First-principles data

* Ir5Ni (space group P4/mmm): TM DOS near EF (about ±0.4 eV) 1.048 states/eV per atom
* BeZn3S4 (space group Amm2): r2SCAN+D3(BJ) mean high-frequency relative permittivity 5.311, static refractive index n(0) averaged over directions 2.304
* NbAu3 (space group P4/mmm): PET-OMat-S (machine-learned potential) c44 41.49 GPa, Poisson's ratio (Hill) 0.385, vL (polycrystal) 3.523 km/s, polycrystalline shear wave velocity 1.522 km/s, Debye characteristic temperature from elastic data 195.7 K
* AsFS5 (space group P1): HSE06+D3(BJ) reciprocal of the direction-averaged inverse hole effective mass 0.571 m_0, shear modulus (VRH average) 7.62 GPa, E_VRH 20.15 GPa, Poisson's ratio (Hill) 0.322
* elemental fluorine (space group Cmce), external pressure of 2 GPa: HSE06+D3 computed lowest direct bandgap 6.382 eV
* Pb2SSe2Sn (space group I4mm): PBEsol c44 16.41 GPa, Poisson's ratio (Hill) 0.271, vL (polycrystal) 3.568 km/s, polycrystalline shear wave velocity 2.001 km/s, Debye characteristic temperature from elastic data 221.5 K
* As3GaN4 (space group P3m1): LAK (remark: doubtful: it includes the strain energy of another functional's geometry) enthalpy of formation 0.74 eV per atom
* Au2Ag3 (space group R-3m): r2SCAN computed band-gap energy 0.00 eV
* In2GaAlP4 (space group Pm), -1% uniaxial strain along [010]: PET-OMAD-S (machine-learned potential) elastic strain energy 0.671 meV atom⁻¹, uniaxial stress (+ tensile, − compressive) -0.935 GPa
* A15 vanadium-gallium (space group Pm-3n), (001) biaxial strain, ε∥ = +3%, ε⊥ = 0: PBEsol mean distance to the closest neighbouring atom 2.425 Å, smallest first-neighbour distance of vanadium 2.330 Å, longest V bond length in the first coordination shell 2.985 Å
* BeCd4SeTe4 (space group Imm2): PBEsol reciprocal of the direction-averaged inverse hole effective mass 0.173 m_0, shear modulus (VRH average) 16.37 GPa, E_VRH 43.92 GPa, Poisson's ratio (Hill) 0.342, vL (polycrystal) 3.438 km/s
* TaIrRhAl (space group I-4m2): r2SCAN volume per atom 14.8 Å3/atom